DFT results

When the (40-1) face of S₆SnTe₂ (space group C2/m, no. 12) (outermost layer S, subsurface Te) is calculated with r2SCAN+rVV10, the mean in-plane tensile surface stress is 0.2 N/m.
When a H interstitial (Hᵢ) in AsCd₂P₃Si₂ (space group C2, no. 5) is calculated with HSE, the (+/−) defect level above the top of the valence band is 1.31 eV and the (+/−) defect level below the bottom of the conduction band is 0.60 eV.
When a pair made of a N atom occupying an O lattice site and a Sr atom occupying a La lattice site (N_O–Sr_La) in hexagonal La₂O₃ (space group P-3m1, no. 164) is calculated with PBE0, the pairing energy for N_O[0] + Sr_La[−] -> (N_O–Sr_La)[−] (positive if bound) is -0.01 eV and the pairing energy for N_O[−] + Sr_La[−] -> (N_O–Sr_La)[2−] (positive if bound) is -0.22 eV.
When a Li atom occupying a Mg lattice site (Li_Mg) in MgO₄Zn₃ (space group Cm, no. 8) is calculated with r2SCAN with HSE06 band edges (remark: further charges may be stable), the number of singly occupied orbitals in the 0 charge state is 1 and the number of singly occupied orbitals in the -1 charge state is 0.00.
We ran r2SCAN+rVV10 on AsTe (space group C2) and found that its E_exf is 17.6 meV Å⁻², its exfoliation energy E_exf is 97 meV atom⁻¹ and its ionisation energy of the monolayer is 5.22 eV.
When a Se vacancy (V_Se) in InSe₃Si (space group C2/m, no. 12) (Wyckoff position 4i (0.31, 0, 0.39), at the chemical potential limit that most favours the defect) is calculated with r2SCAN+rVV10 with HSE06 band edges (remark: further charges may be stable; From another starting structure this defect rearranged the whole cell, so a lower form exists, its energies are upper limits, and its levels may be wrong), the formation energy E_f of the defect with charge +2 for a Fermi level at the top of the valence band is 1.08 eV, the formation energy E_f of the defect with charge +1 for a Fermi level at the top of the valence band is 1.10 eV and the formation energy E_f of the defect with charge 0 for a Fermi level at the top of the valence band is 1.31 eV.
When the (010) face of OPbZr₃ (space group Cmcm, no. 63) (outermost layer half a layer of Pb, subsurface 2 Zr) is calculated with r²SCAN, the work function φ is 4.37 eV.
We ran r²SCAN on the (001) face of C₂PtU₂ (space group I4/mmm, no. 139) (outermost layer half a layer of Pt, subsurface U) and found that its local magnetic moment of the topmost U atoms is 1.50 μB.
When interstitial S in In2S3 (space group R-3c) is calculated with r2SCAN with HSE06 band edges (remark: further charges may be stable), the number of singly occupied orbitals in the +4 charge state is 0.00, the number of singly occupied orbitals in the +3 charge state is 1, the number of singly occupied orbitals in the +2 charge state is 0.00 and the number of singly occupied orbitals in the 0 charge state is 0.00.
We ran r2SCAN+rVV10 with HSE06 band edges on a Cl atom occupying a Se lattice site (Cl_Se) in In₄Se₃ (space group Pnnm, no. 58) (4g (0.34, 0.42, 0), in the defect's most favourable growth limit) and found that its formation energy E_f of the defect with charge +1 for a Fermi level at the top of the valence band is -0.18 eV, its formation energy E_f of the defect with charge 0 for a Fermi level at the top of the valence band is 0.41 eV and its formation energy E_f of the defect with charge -1 for a Fermi level at the top of the valence band is 1.73 eV.
We ran HSE on Zr on Sc's site in Sc(TeO3)F (space group Pnna) (site 4c at 0.25 0 0.18) and found that its (+/−) defect level above the top of the valence band is 3.63 eV and its (+/−) defect level below the bottom of the conduction band is 0.96 eV.
When interstitial Li in LiAlGe (space group F-43m) (in the growth that favours it most) is calculated with r2SCAN with HSE06 band edges, the midgap formation energy is 0.36 eV.
When a pair made of a Sc atom occupying a Hf lattice site and a H interstitial (Sc_Hf–Hᵢ) in HfO₄Zr (space group Pc, no. 7) (ordered alloy) is calculated with r²SCAN, the (+/0) defect level above the top of the valence band is -0.09 eV and the (0/2−) defect level above the top of the valence band is 3.40 eV.
When a Cl atom occupying a Se lattice site (Cl_Se) in BiRuSe (space group P2₁/c, no. 14) is calculated with DD-RSH-CAM (remark: further charges may be stable), the (+/0) defect level above the top of the valence band is 0.59 eV and the donor ionization energy (+/0) is 0.24 eV.
We ran r²SCAN on the (100) surface of zinc-blende GeSi (space group F-43m) (ending in Ge over Si, from the bulk band edges) and found that its E_vac − E_CBM is 4.10 eV.
We ran r2SCAN+U on the (101) face of F₄FeSn (space group P-1, no. 2) (outermost layer F, subsurface Fe and, on the other side, outermost layer SnF, subsurface F) and found that its averaged surface energy E_surf is 0.35 J/m^2 and its isotropic part of the mean tensile surface stress is 0.1 N/m.
We ran r²SCAN on a pair made of a C atom occupying a N lattice site and an Al vacancy (C_N–V_Al) in wurtzite AlN (remark: C_N–v_Al(+2) can rearrange into a lower defect; C_N–v_Al(+2) may not be converged; C_N–v_Al can rearrange into a lower defect) and found that its metastable (2+/+) defect level above the top of the valence band is 2.53 eV.
When interstitial H in Zn4(P2S6)3 (space group C2/m) (in the growth that favours it most) is calculated with r2SCAN+rVV10 with HSE06 band edges, the midgap formation energy is 1.33 eV.
When a pair made of a F atom occupying a N lattice site and a Mn atom occupying a Ga lattice site (F_N–Mn_Ga) in hexagonal GaN is calculated with HSE (remark: shallow levels aren't counted), the maximum stable defect charge q is 2 e and the lowest stable net charge is -1 e.
We ran HSE on the (10-1) face of α-O₉P₂Zr₂ (space group C2/m, no. 12) (outermost layer ZrO₃, subsurface O, from the bulk band edges) and found that its ionization potential is 8.19 eV.
We ran DD-RSH-CAM on a P atom occupying a S lattice site (P_S) in HfS₃ (space group Cmcm, no. 63) (Wyckoff site 8g, x = 0.2, y = 0.91, z = 0.25) and found that its (3+/+) defect level above the top of the valence band is 0.48 eV, its (3+/+) defect level below the bottom of the conduction band is 1.62 eV, its (+/0) defect level above the top of the valence band is 0.97 eV, its donor ionization energy (+/0) is 1.13 eV, its acceptor ionization energy (0/−) is 1.36 eV and its (0/−) defect level below the bottom of the conduction band is 0.74 eV.
When an Ag vacancy (V_Ag) in Ag₂GaS₄Y (space group P1, no. 1) (1a (0.22, 0.94, 0.44)) is calculated with r2SCAN with HSE06 band edges (remark: further charges may be stable), the acceptor ionization energy (0/−) is 0.55 eV and the (0/−) defect level below the bottom of the conduction band is 1.20 eV.
When a Bi interstitial (Biᵢ) in Bi₂Ca₂Se₅ (space group P-3m1, no. 164) (Δμ at the growth limit of lowest defect ΔHf) is calculated with r2SCAN+rVV10 with HSE06 band edges (remark: further charges may be stable), the formation energy E_f of the defect with charge +3 for a Fermi level at the top of the valence band is -1.57 eV, the formation energy E_f of the defect with charge +1 for a Fermi level at the top of the valence band is 1.22 eV and the formation energy E_f of the defect with charge -1 for a Fermi level at the top of the valence band is 3.95 eV.
We ran r2SCAN with HSE06 band edges on a H interstitial (Hᵢ) in ClO₃SeSm (space group Pnma, no. 62) and found that its ZPL position for hole capture by a center of charge 0 is 3.51 eV, its Franck-Condon shift dFC for capture of a hole by a center of charge 0 is 1.87 eV, its mean phonon energy Eph for capture of a hole by the 0 charge state is 43 meV, its S (Huang–Rhys, lower bound) for h⁺ capture at q = 0 is 43.2, its crossing-point barrier for nonradiative multiphonon hole capture by the center in charge state 0 is 0.36 eV and its peak emission energy Eem for hole capture at charge 0 (if radiative) is 1.65 eV.